First-principles data

Calculations on anosovite-type Ta₃N₅ (110)/scheelite-type CaWO₄ (001) with r²SCAN+rVV10 with HSE06 band edges yield a valence band offset E_v(Ta₃N₅) − E_v(CaWO₄) of 2.87 eV and a conduction band offset E_c(Ta₃N₅) − E_c(CaWO₄) of -0.48 eV. With r²SCAN+rVV10 with HSE06 band edges, we obtain for monoclinic As₂Te₃ (100)/α-GaF₃ (0001) a valence band offset E_v(As₂Te₃) − E_v(GaF₃) of 6.11 eV and a conduction band offset E_c(As₂Te₃) − E_c(GaF₃) of -0.99 eV. Calculations on Pnma CaTiO3(010) on I4mm BaSrTi2O6(110) [perovskite (100)] with r²SCAN+rVV10 with HSE06 band edges yield a valence band offset E_v(CaTiO₃) − E_v(BaSrTi₂O₆) of -0.38 eV and a conduction band offset E_c(CaTiO₃) − E_c(BaSrTi₂O₆) of 0.24 eV. Calculations on cubic InP (110)/cubic InAs (110), fit 2 with r²SCAN+rVV10 with dielectric-dependent hybrid r²SCAN band edges (remark: this method missed its lab check) yield a valence band offset E_v(InP) − E_v(InAs) of -0.49 eV and a conduction band offset E_c(InP) − E_c(InAs) of 0.76 eV. Experiment gives the interface of InP with InAs a conduction band offset of 0.5 eV (InP's edge is the higher). Calculations on cubic ZnTe (110)/triclinic Mg₂V₂O₇ (001) with r²SCAN+rVV10 with HSE06 band edges yield a valence band offset E_v(ZnTe) − E_v(Mg₂V₂O₇) of 3.51 eV and a conduction band offset E_c(ZnTe) − E_c(Mg₂V₂O₇) of 1.32 eV. Calculations on tetragonal ZnSnP₂ (101)/tetragonal MgSiAs₂ (101), fit 2 with r²SCAN+rVV10 with dielectric-dependent hybrid r²SCAN band edges (remark: not checked against measurements) yield a valence band offset E_v(ZnSnP₂) − E_v(MgSiAs₂) of 0.27 eV and a conduction band offset E_c(ZnSnP₂) − E_c(MgSiAs₂) of 0.08 eV. With r²SCAN+rVV10 with HSE06 band edges, we obtain for R-3m YOF(0001) on I41/amd TiO2(101) a valence band offset E_v(YOF) − E_v(TiO₂) of 0.13 eV and a conduction band offset E_c(YOF) − E_c(TiO₂) of 3.20 eV. With r²SCAN+rVV10 with HSE06 band edges, we obtain for F-43m BeTe(110) on I-42d CuInS2(110), fit 3 (remark: this method missed its lab check) a valence band offset E_v(BeTe) − E_v(CuInS₂) of 0.26 eV and a conduction band offset E_c(BeTe) − E_c(CuInS₂) of 1.46 eV. With r²SCAN+rVV10 with HSE06 band edges, we obtain for monoclinic La₂SiO₅ (10-1)/tetragonal BaO₂ (001) a valence band offset E_v(La₂SiO₅) − E_v(BaO₂) of -0.84 eV and a conduction band offset E_c(La₂SiO₅) − E_c(BaO₂) of 1.55 eV. With r²SCAN+rVV10 with HSE06 band edges, we obtain for Cmc21 Al4CO4(110) on Pnma SrCaSi(100) a valence band offset E_v(Al₄CO₄) − E_v(SrCaSi) of -3.10 eV and a conduction band offset E_c(Al₄CO₄) − E_c(SrCaSi) of 1.26 eV. Calculations on orthorhombic Ag₂O₃ (110)/cubic PbS (111) with r²SCAN+rVV10 with HSE06 band edges yield a valence band offset E_v(Ag₂O₃) − E_v(PbS) of -1.55 eV. With r²SCAN+rVV10 with HSE06 band edges, we obtain for I4/mcm AgAuF4(112) on P63/mmc InSe(0001) a valence band offset E_v(AgAuF₄) − E_v(InSe) of -1.69 eV and a conduction band offset E_c(AgAuF₄) − E_c(InSe) of -0.51 eV.